DFT results

Within r2SCAN+rVV10//rev-vdW-DF2, an adlayer of Cp on Si-terminated hexagonal MoSi2(10-11) (1.07 nm² cell) (remark: not checked against measurements) is found to have a mean energy of formation per adsorbate from CH₄(g) and H₂(g) at 0.9 per nm² of 6.03 eV, a mean energy of formation per adsorbate from CH₄(g) and H₂(g) at 1.9 per nm² of 6.19 eV, a mean energy of formation per adsorbate from CH₄(g) and H₂(g) at 2.8 per nm² of 6.26 eV, a mean energy of formation per adsorbate from CH₄(g) and H₂(g) at 3.7 per nm² of 6.34 eV and a mean energy of formation per adsorbate from CH₄(g) and H₂(g) at 5.6 per nm² of 6.96 eV.
PtSi(011) (axes b < a < c), Si-terminated, with an atomic F adlayer (1.58 nm² cell) was studied in rev-vdW-DF2 (remark: not checked against measurements; the surface itself rearranges; at best metastable in rev-vdW-DF2; may be far too high, as forms that rebuild the surface were set aside), where its mean energy of formation per adsorbate from F₂(g) at 11.4 per nm² equals -3.66 eV.
an adlayer of atomic Ta on Al-terminated Al3Ta(110) (1.4 nm² cell) was studied in r2SCAN+rVV10//rev-vdW-DF2 (remark: not checked against measurements; lies above a mixture of thinner and denser layers in rev-vdW-DF2), where its E_f per adsorbate at 15.8 nm⁻² (average, referenced to bulk Ta) equals 0.77 eV.
an adlayer of iPr-amd on Co/Si-terminated CoSi2(110) (1.62 nm² cell, iPr-amd: N,N'-diisopropylacetamidinate) was studied in RPBE//rev-vdW-DF2 (remark: not checked against measurements), where its adlayer energy of formation normalized per adsorbate, 0.6 adsorbates per nm², reference gases CH₄, NH₃ and H₂ equals 8.41 eV, its adlayer energy of formation normalized per adsorbate, 1.2 adsorbates per nm², reference gases CH₄, NH₃ and H₂ equals 8.55 eV and its adlayer energy of formation normalized per adsorbate, 1.9 adsorbates per nm², reference gases CH₄, NH₃ and H₂ equals 9.54 eV.
a layer of Mo adatoms on the Mo(321) surface (1.11 nm² cell) was studied in optB88-vdW//rev-vdW-DF2 (remark: not checked against measurements; lies above a mixture of thinner and denser layers in rev-vdW-DF2), where its E_f per adsorbate at 3.6 nm⁻² (average, referenced to bulk Mo) equals 0.10 eV, its E_f per adsorbate at 7.2 nm⁻² (average, referenced to bulk Mo) equals 0.04 eV, its E_f per adsorbate at 9.0 nm⁻² (average, referenced to bulk Mo) equals 0.04 eV and its E_f per adsorbate at 12.6 nm⁻² (average, referenced to bulk Mo) equals 0.02 eV.
an adlayer of atomic O on Ni(111) (0.85 nm² cell) was studied in optB88-vdW//rev-vdW-DF2 (remark: not checked against measurements), where its mean energy of formation per adsorbate from O₂(g) at 1.2 per nm² equals -2.50 eV, its mean energy of formation per adsorbate from O₂(g) at 4.7 per nm² equals -2.50 eV, its mean energy of formation per adsorbate from O₂(g) at 7.1 per nm² equals -2.28 eV, its mean energy of formation per adsorbate from O₂(g) at 9.4 per nm² equals -2.12 eV, its mean energy of formation per adsorbate from O₂(g) at 10.6 per nm² equals -1.97 eV and its mean energy of formation per adsorbate from O₂(g) at 11.8 per nm² equals -1.86 eV.
an adlayer of Cp on Si-terminated C54-TiSi2(111) (1.82 nm² cell) was studied in rev-vdW-DF2 (remark: not checked against measurements), where its mean energy of formation per adsorbate from CH₄(g) and H₂(g) at 0.6 per nm² equals 5.44 eV, its mean energy of formation per adsorbate from CH₄(g) and H₂(g) at 1.1 per nm² equals 5.45 eV, its mean energy of formation per adsorbate from CH₄(g) and H₂(g) at 2.2 per nm² equals 5.46 eV, its mean energy of formation per adsorbate from CH₄(g) and H₂(g) at 3.3 per nm² equals 5.63 eV, its mean energy of formation per adsorbate from CH₄(g) and H₂(g) at 3.9 per nm² equals 5.70 eV and its mean energy of formation per adsorbate from CH₄(g) and H₂(g) at 4.4 per nm² equals 5.80 eV.
Within rev-vdW-DF2, layer of Cl adatoms on the (111) surface of NiSi with mixed Ni-Si termination (1.16 nm² cell) (remark: not checked against measurements; the surface itself rearranges) is found to have a mean energy of formation per adsorbate from Cl₂(g) at 11.2 per nm² of -1.54 eV.
Within r2SCAN+rVV10//rev-vdW-DF2, the CN(ads) layer on TiSi(210) (Si-term., b < c < a) (0.97 nm² cell) (remark: not checked against measurements) is found to have an adlayer energy of formation normalized per adsorbate, 9.2 adsorbates per nm², reference gases CH₄, NH₃ and H₂ of 3.05 eV.
the (CH₃)₃CN-covered N-terminated ε-TaN(101̄1) surface (1.12 nm² cell) was studied in rev-vdW-DF2 (remark: not checked against measurements; a forced packing, past saturation), where its adlayer energy of formation normalized per adsorbate, 4.5 adsorbates per nm², reference gases CH₄, NH₃ and H₂ equals 2.19 eV.
Within r2SCAN+rVV10//rev-vdW-DF2, an adlayer of CH2CHCH2 on Pt(111) (1.29 nm² cell) is found to have a mean energy of formation per adsorbate from CH₄(g) and H₂(g) at 0.8 per nm² of 1.70 eV, a mean energy of formation per adsorbate from CH₄(g) and H₂(g) at 1.6 per nm² of 1.77 eV, a mean energy of formation per adsorbate from CH₄(g) and H₂(g) at 2.3 per nm² of 1.82 eV, a mean energy of formation per adsorbate from CH₄(g) and H₂(g) at 3.1 per nm² of 1.87 eV, a mean energy of formation per adsorbate from CH₄(g) and H₂(g) at 3.9 per nm² of 2.03 eV and a mean energy of formation per adsorbate from CH₄(g) and H₂(g) at 4.7 per nm² of 2.31 eV.
Within r2SCAN+rVV10//rev-vdW-DF2, an adlayer of atomic H on Rh(111) (1.01 nm² cell) (remark: the slab's lower magnetic state isn't used) is found to have a mean energy of formation per adsorbate from H₂(g) at 13.9 per nm² of -0.62 eV, a mean energy of formation per adsorbate from H₂(g) at 15.9 per nm² of -0.62 eV, a mean energy of formation per adsorbate from H₂(g) at 19.9 per nm² of -0.46 eV and a mean energy of formation per adsorbate from H₂(g) at 23.8 per nm² of -0.38 eV.
Within rev-vdW-DF2, N,N'-dimethylacetamidinate adsorbates on the Al/Co-terminated CoAl(110) surface (0.91 nm² cell, Me-amd: N,N'-dimethylacetamidinate) (remark: not checked against measurements) is found to have an adlayer energy of formation normalized per adsorbate, 1.1 adsorbates per nm², reference gases CH₄, NH₃ and H₂ of 2.82 eV, an adlayer energy of formation normalized per adsorbate, 2.2 adsorbates per nm², reference gases CH₄, NH₃ and H₂ of 2.83 eV, an adlayer energy of formation normalized per adsorbate, 3.3 adsorbates per nm², reference gases CH₄, NH₃ and H₂ of 3.13 eV and an adlayer energy of formation normalized per adsorbate, 4.4 adsorbates per nm², reference gases CH₄, NH₃ and H₂ of 3.75 eV.
Within optB88-vdW//rev-vdW-DF2, an adlayer of ZrCp on Si-terminated ZrSi2(021) (axes c < a < b) (1.53 nm² cell) (remark: not checked against measurements; lies above a mixture of thinner and denser layers in rev-vdW-DF2) is found to have an average formation energy per adsorbate at a coverage of 4.6 nm⁻², relative to bulk Zr and gas-phase CH₄ and H₂ of 3.86 eV.
layer of I adatoms on the (110) surface of RhAl with mixed Al-Rh termination (1.01 nm² cell) was studied in RPBE//rev-vdW-DF2 (remark: not checked against measurements), where its mean energy of formation per adsorbate from I2(g) at 1.0 per nm² equals -1.54 eV, its mean energy of formation per adsorbate from I2(g) at 2.0 per nm² equals -1.53 eV, its mean energy of formation per adsorbate from I2(g) at 3.0 per nm² equals -1.53 eV, its mean energy of formation per adsorbate from I2(g) at 4.0 per nm² equals -1.55 eV, its mean energy of formation per adsorbate from I2(g) at 4.9 per nm² equals -1.32 eV and its mean energy of formation per adsorbate from I2(g) at 5.9 per nm² equals -1.17 eV.
Within r2SCAN+rVV10//rev-vdW-DF2, CH₃O on Al-terminated theta-CuAl₂(001) (1.46 nm² cell) (remark: not checked against measurements; the surface itself rearranges; may be far too high, as forms that rebuild the surface were set aside) is found to have an adlayer energy of formation normalized per adsorbate, 9.6 adsorbates per nm², reference gases CH₄, H₂O and H₂ of -0.21 eV and an adlayer energy of formation normalized per adsorbate, 10.9 adsorbates per nm², reference gases CH₄, H₂O and H₂ of -0.07 eV.
Within RPBE//rev-vdW-DF2, an adlayer of N(CH3)2 on Ru/Si-terminated CsCl-type RuSi(110) (0.97 nm² cell) (remark: not checked against measurements) is found to have an adlayer energy of formation normalized per adsorbate, 1.0 adsorbates per nm², reference gases CH₄, NH₃ and H₂ of 2.69 eV, an adlayer energy of formation normalized per adsorbate, 2.1 adsorbates per nm², reference gases CH₄, NH₃ and H₂ of 2.69 eV, an adlayer energy of formation normalized per adsorbate, 3.1 adsorbates per nm², reference gases CH₄, NH₃ and H₂ of 2.85 eV, an adlayer energy of formation normalized per adsorbate, 4.1 adsorbates per nm², reference gases CH₄, NH₃ and H₂ of 2.90 eV and an adlayer energy of formation normalized per adsorbate, 5.1 adsorbates per nm², reference gases CH₄, NH₃ and H₂ of 3.12 eV.
an adlayer of MeCp on Si-terminated HfSi(210) (axes b < c < a) (1.07 nm² cell) was studied in optB88-vdW//rev-vdW-DF2 (remark: not checked against measurements), where its mean energy of formation per adsorbate from CH₄(g) and H₂(g) at 0.9 per nm² equals 4.77 eV, its mean energy of formation per adsorbate from CH₄(g) and H₂(g) at 1.9 per nm² equals 4.78 eV, its mean energy of formation per adsorbate from CH₄(g) and H₂(g) at 2.8 per nm² equals 5.04 eV and its mean energy of formation per adsorbate from CH₄(g) and H₂(g) at 3.7 per nm² equals 5.41 eV.
Within optB88-vdW//rev-vdW-DF2, a C5H4C2H5 adsorbate layer on the iridium (211) surface (1.82 nm² cell) (remark: not checked against measurements) is found to have a mean energy of formation per adsorbate from CH₄(g) and H₂(g) at 0.5 per nm² of 4.15 eV, a mean energy of formation per adsorbate from CH₄(g) and H₂(g) at 1.1 per nm² of 4.17 eV, a mean energy of formation per adsorbate from CH₄(g) and H₂(g) at 1.6 per nm² of 4.27 eV, a mean energy of formation per adsorbate from CH₄(g) and H₂(g) at 2.2 per nm² of 4.35 eV, a mean energy of formation per adsorbate from CH₄(g) and H₂(g) at 2.7 per nm² of 4.86 eV and a mean energy of formation per adsorbate from CH₄(g) and H₂(g) at 3.3 per nm² of 5.24 eV.
an adlayer of MeCp on Hf/N-terminated HfN(100) (1.03 nm² cell) was studied in RPBE//rev-vdW-DF2 (remark: not checked against measurements; the program warned about an electronic state), where its mean energy of formation per adsorbate from CH₄(g) and H₂(g) at 2.9 per nm² equals 6.85 eV and its mean energy of formation per adsorbate from CH₄(g) and H₂(g) at 3.9 per nm² equals 7.12 eV.
the (CH₃)₃CN* adlayer on β-Mo₂N(001) (Mo/N termination) (1.62 nm² cell) was studied in r2SCAN+rVV10//rev-vdW-DF2 (remark: not checked against measurements; a forced packing, past saturation), where its adlayer energy of formation normalized per adsorbate, 4.3 adsorbates per nm², reference gases CH₄, NH₃ and H₂ equals 2.54 eV.
Within RPBE//rev-vdW-DF2, an overlayer of CH₃O on Si-terminated MnP-type RhSi(011) (axes b < a < c) (1.58 nm² cell) (remark: not checked against measurements) is found to have an adlayer energy of formation normalized per adsorbate, 0.6 adsorbates per nm², reference gases CH₄, H₂O and H₂ of 0.38 eV, an adlayer energy of formation normalized per adsorbate, 2.5 adsorbates per nm², reference gases CH₄, H₂O and H₂ of 0.42 eV and an adlayer energy of formation normalized per adsorbate, 5.1 adsorbates per nm², reference gases CH₄, H₂O and H₂ of 0.45 eV.
Within rev-vdW-DF2, Al₃Sc(111) slab with Al/Sc termination and an Al(CH₃) adsorbate layer (1.16 nm² cell) (remark: not checked against measurements; at best metastable in rev-vdW-DF2; a forced packing, past saturation) is found to have an average formation energy per adsorbate at a coverage of 11.2 nm⁻², relative to bulk Al and gas-phase CH₄ and H₂ of 0.66 eV.
an adlayer of atomic Ni on Ni-terminated δ-Ni2Si(100) (axes b < a < c) (1.05 nm² cell) was studied in optB88-vdW//rev-vdW-DF2 (remark: not checked against measurements; the program warned about an electronic state), where its E_f per adsorbate at 3.8 nm⁻² (average, referenced to bulk Ni) equals 0.05 eV.